1. a-HfO2 covered by BaMo: DFT (r2SCAN) (remark: a learned potential made the glass; this method failed a lab check: effective work function on HfO₂) effective metal work function 3.31 eV